amorphous In-Ga-Zn oxide (In:Ga:Zn = 1:3:2), Ga atom (bonded to 4 O; 3.01 Å from the defect) at an O vacancy holding one H (charge +1; as H on metal; the missing O was bonded to 2 In and 1 Ga; nearest metals Ga at 1.8 Å, In at 2.1 Å, In at 2.2 Å, Ga at 3.1 Å and Ga at 3.2 Å) | r2SCAN (remark: not checked against measurements; a learned potential made the glass; without the cell's charged background, about 0.2 eV higher per unit of positive charge; with the core hole its sign may differ) | initial-state contribution to the Ga 1s binding energy shift from the average over Ga atoms in the defect-free film 0.20 eV | Ga 1s binding energy shift in the initial-state approximation, relative to the same atom without the defect 0.21 eV
amorphous InGaZnO4 (cooled at 3 K/ps), Ga atom (bonded to 5 O; 3.29 Å from the defect) at an O vacancy holding one H (charge +1; as H on metal; the missing O was bonded to 1 Ga and 2 Zn; nearest metals Ga at 1.5 Å, Zn at 2.0 Å, Zn at 2.6 Å, Ga at 2.9 Å and Ga at 2.9 Å) | r2SCAN (remark: not checked against measurements; a learned potential made the glass; includes a lasting rearrangement of the glass; without the cell's charged background, about 0.2 eV higher per unit of positive charge; with the core hole its sign may differ) | initial-state contribution to the Ga 1s binding energy shift from the average over Ga atoms in the defect-free film -0.02 eV | Ga 1s binding energy shift in the initial-state approximation, relative to the same atom without the defect -0.28 eV
amorphous Ga₂O₃ (a-Ga₂O₃), Ga atom (bonded to 4 O; 2.83 Å from the defect) at an O vacancy (charge +2; the missing O was bonded to 3 Ga; nearest metals Ga at 2.6 Å, Ga at 2.8 Å, Ga at 2.8 Å, Ga at 3.0 Å and Ga at 3.2 Å) | r2SCAN (remark: not checked against measurements; a learned potential made the glass; without the cell's charged background, about 0.2 eV higher per unit of positive charge; with the core hole its sign may differ) | initial-state contribution to the Ga 1s binding energy shift from the average over Ga atoms in the defect-free film -0.07 eV | Ga 1s binding energy shift in the initial-state approximation, relative to the same atom without the defect 0.03 eV
amorphous indium gallium zinc oxide with an atomic ratio of In:Ga:Zn = 1:2:1, Ga atom (bonded to 5 O; 3.87 Å from the defect) at interstitial H (charge -1; as H on metal; nearest metals Zn at 1.5 Å, Ga at 2.1 Å, In at 3.3 Å, Zn at 3.4 Å and Ga at 3.5 Å) | r2SCAN (remark: not checked against measurements; a learned potential made the glass; usually not the lowest form at this charge; includes a lasting rearrangement of the glass; without the cell's charged background, about 0.2 eV higher per unit of positive charge; with the core hole its sign may differ) | initial-state contribution to the Ga 1s binding energy shift from the average over Ga atoms in the defect-free film -0.04 eV | Ga 1s binding energy shift in the initial-state approximation, relative to the same atom without the defect -0.10 eV
amorphous indium gallium zinc oxide with an atomic ratio of In:Ga:Zn = 2:2:1, Ga atom (bonded to 4 O; 2.50 Å from the defect) at interstitial H (charge -1; as H on metal; nearest metals Zn at 1.8 Å, In at 1.8 Å, Ga at 2.5 Å, Ga at 3.1 Å and In at 3.2 Å) | r2SCAN (remark: not checked against measurements; a learned potential made the glass; usually not the lowest form at this charge; without the cell's charged background, about 0.2 eV higher per unit of positive charge; with the core hole its sign may differ) | initial-state contribution to the Ga 1s binding energy shift from the average over Ga atoms in the defect-free film -0.04 eV | Ga 1s binding energy shift in the initial-state approximation, relative to the same atom without the defect -0.19 eV
a-InGaO (In:Ga = 1:5), Ga atom (bonded to 4 O; to 5 O without the defect; 3.66 Å from the defect) at an O vacancy (charge 0; the missing O was bonded to 1 In and 3 Ga; nearest metals Ga at 1.3 Å, In at 2.2 Å, Ga at 2.4 Å, Ga at 3.0 Å and In at 3.5 Å) | r2SCAN (remark: not checked against measurements; a learned potential made the glass; with the core hole its sign may differ) | initial-state contribution to the Ga 1s binding energy shift from the average over Ga atoms in the defect-free film 0.07 eV | Ga 1s binding energy shift in the initial-state approximation, relative to the same atom without the defect -0.05 eV
amorphous indium gallium zinc oxide with an atomic ratio of In:Ga:Zn = 2:1:1, Ga atom (bonded to 4 O; 2.43 Å from the defect) at an O vacancy holding one H (charge +1; as H on metal; the missing O was bonded to 1 In and 2 Ga; nearest metals In at 1.9 Å, Ga at 2.4 Å, Ga at 2.7 Å, Zn at 3.2 Å and Zn at 3.3 Å) | r2SCAN (remark: not checked against measurements; a learned potential made the glass; without the cell's charged background, about 0.2 eV higher per unit of positive charge; with the core hole its sign may differ) | initial-state contribution to the Ga 1s binding energy shift from the average over Ga atoms in the defect-free film 0.29 eV | Ga 1s binding energy shift in the initial-state approximation, relative to the same atom without the defect 0.27 eV
a-GaZnO (Ga:Zn = 5:1), Ga atom (with a share of the trapped electrons; neighbours O at 1.84, 1.87 and 1.87 Å; nearest metal Ga at 2.44 Å; 1.49 Å from the defect) at an O vacancy (charge 0; the missing O was bonded to 3 Ga; nearest metals Ga at 1.5 Å, Ga at 1.6 Å, Ga at 2.2 Å, Ga at 3.4 Å and Ga at 3.7 Å) | r2SCAN (remark: not checked against measurements; a learned potential made the glass; with the core hole its sign may differ) | initial-state contribution to the Ga 1s binding energy shift from the average over Ga atoms in the defect-free film -0.10 eV | Ga 1s binding energy shift in the initial-state approximation, relative to the same atom without the defect -0.28 eV